r2SCAN+D3(BJ)-ATM run on orthorhombic ReS₈W₃ (Pmm2, No. 25), uniaxial [001] strain of +1.2% finished: atomic volume = 18.3 Å^3/atom
r²SCAN run on orthorhombic As₂MgO₈Si (Amm2, No. 38) (remark: doubtful) finished: hole conductivity effective mass (directional harmonic mean) = 2.949 mₑ
MACE-MPA-0 (machine-learned potential) run on TaCoCr (P3m1) (remark: without LO-TO splitting) finished: highest-frequency Γ mode without LO–TO splitting = 204 cm^-1
MACE-MPA-0+D3(BJ) (machine-learned potential) run on hexagonal As₃Ca₅H (P6₃/mcm, No. 193), -1% biaxial strain parallel to (0001) finished: strain energy per atom = 2.065 meV atom⁻¹, average in-plane stress (tensile positive) = -1.503 GPa
GGA-PBEsol run on Pb4SSe3 (P4/mmm), -4.5% uniaxial strain along [001], other dimensions held finished: computed energy gap = 0.00 eV
GGA-PBEsol run on huntite-type B₄Ga₃O₁₂Y finished: atomic volume = 9.7 Å^3/atom
MACE-MPA-0 (machine-learned potential) run on cubic Cu₄LiY (F-43m, No. 216) finished: formation energy per atom = -0.19 eV atom⁻¹
revTPSS run on Ag11CuSn4 (Pmm2), -1.2% biaxial strain in the (001) plane finished: computed energy gap = 0.00 eV